Computed values

diamond cubic silicon [Fd-3m], Ge_{Si}-Va_{Si} complex, charge -1, spin 3/2, about C3v symmetry, nucleus: Si with 3 Si at 2.35 to 2.37 Å and 1 Ge at 2.44 Å, 4.37 Å from the atom with the most spin, mean of 3 alike
functional: DD-PBE0 on HSE06 geometries
remark: the ground state is unsure; the isotropic part lacks core polarization
²⁹Si Fermi contact term: -11.9 MHz
anisotropic HF interaction constant b for ²⁹Si (defined by A∥ = a + 2b): -2.37 MHz